DFT results

Formula	Case	Method	Remark	log10 of the equilibrium fractional coverage by the intact molecule at 250 °C, ignoring reactions
SiOCH, modeled as methylated amorphous SiO₂ with 2.8 Si-CH₃ and 1.4 OH per nm²	bis(cyclopentadienyl)ruthenium adsorbed on a full inhibitor layer of acetic acid (bound by AcOH + OH* → C2H3O2* + H2O; 0.7 per nm²), 1.45 nm² supercell, gas pressure 10 Pa	transition-state theory on optB88-vdW//r2SCAN+rVV10	not checked against measurements; one patch of a glass that a learned potential made; the slab may have a lower form; with estimated vibrations	-6.2